Calculated properties

PBE+D3(BJ) run on trigonal Ge2 S7 Se1 Sn2 (#156), at 4 GPa finished: unit cell dimension a = 3.519 angstrom, c-axis length = 21.71 angstrom, density = 4.894 g/cc, mean distance to the closest neighbouring atom = 2.495 angstrom, shortest bond length from Sn to its first coordination sphere = 2.533 angstrom, distance from Sn to its farthest first-shell neighbor = 2.642 angstrom
GGA-PBEsol run on tetragonal Co1 Fe4 Ni3 (#99) finished: unit cell dimension a = 2.437 angstrom, c-axis length = 14.50 angstrom, density = 8.840 g/cc, mean distance to the closest neighbouring atom = 2.437 angstrom, shortest bond length from Fe to its first coordination sphere = 2.437 angstrom, distance from Fe to its farthest first-shell neighbor = 2.579 angstrom
r²SCAN run on monoclinic Hf1 O5 W1 (#6) finished: unit cell dimension a = 6.380 angstrom, unit cell dimension b = 3.781 angstrom, c-axis length = 7.496 angstrom, density = 8.129 g/cc, lattice parameter β (conventional cell) = 92.03 degrees, shortest bond length from O to its first coordination sphere = 1.757 angstrom
r²SCAN run on Cu3VO4 (I-42m) finished: unit cell dimension a = 4.534 angstrom, c-axis length = 8.932 angstrom, density = 5.528 g/cc, mean distance to the closest neighbouring atom = 1.859 angstrom
DFT-LDA run on RuAl4 (C2/m), at 10 GPa finished: unit cell dimension a = 8.818 angstrom, unit cell dimension b = 2.877 angstrom, c-axis length = 6.250 angstrom, density = 5.093 g/cc, mean distance to the closest neighbouring atom = 2.549 angstrom, Ru-site bond length averaged over the 12 nearest neighbours = 2.638 angstrom
GGA-PBEsol run on GaAl2Sb2As (P3m1) finished: unit cell dimension a = 4.250 angstrom, c-axis length = 10.41 angstrom, density = 4.509 g/cc, mean distance to the closest neighbouring atom = 2.563 angstrom
GGA-PBE run on Ga3InO6 (Cm), at 4 GPa finished: unit cell dimension a = 11.36 angstrom, unit cell dimension b = 3.129 angstrom, c-axis length = 6.552 angstrom, density = 6.226 g/cc, mean distance to the closest neighbouring atom = 1.922 angstrom, In-site bond length averaged over the 4 nearest neighbours = 2.088 angstrom
GGA-PBEsol run on AgZn2GaO4 (P2/m), at 2 GPa finished: unit cell dimension a = 5.373 angstrom, unit cell dimension b = 2.944 angstrom, c-axis length = 6.233 angstrom, density = 6.952 g/cc, mean distance to the closest neighbouring atom = 2.001 angstrom, shortest bond length from O to its first coordination sphere = 1.970 angstrom
PBE+D3(BJ) run on trigonal Mo1 Se1 Te1 (#164) finished: unit cell dimension a = 3.386 angstrom, c-axis length = 13.22 angstrom, density = 7.651 g/cc, mean distance to the closest neighbouring atom = 2.597 angstrom, shortest bond length from Te to its first coordination sphere = 2.708 angstrom, distance from Te to its farthest first-shell neighbor = 2.708 angstrom
r²SCAN run on monoclinic ordered Hf0.25Zr0.75N (#12), +2.4% [010] uniaxial strain finished: unit cell dimension a = 10.63 angstrom, unit cell dimension b = 3.306 angstrom, c-axis length = 5.571 angstrom, density = 8.749 g/cc, mean distance to the closest neighbouring atom = 2.261 angstrom, shortest bond length from Zr to its first coordination sphere = 2.287 angstrom
GGA-PBEsol run on TlLuS2 (R-3m), -1% uniaxial strain along [0001] finished: unit cell dimension a = 3.882 angstrom, c-axis length = 21.94 angstrom, density = 7.715 g/cc, mean distance to the closest neighbouring atom = 2.789 angstrom, shortest bond length from Lu to its first coordination sphere = 2.671 angstrom, distance from Lu to its farthest first-shell neighbor = 2.671 angstrom; vs experiment: unstrained TlLuS2 (alpha-NaFeO2 type, R-3m): a = 3.98, c = 22.59 Å
GGA-PBEsol run on trigonal C1 Ge2 Si2 Ta1 (#156) finished: unit cell dimension a = 3.081 angstrom, c-axis length = 11.23 angstrom, density = 7.093 g/cc, mean distance to the closest neighbouring atom = 2.187 angstrom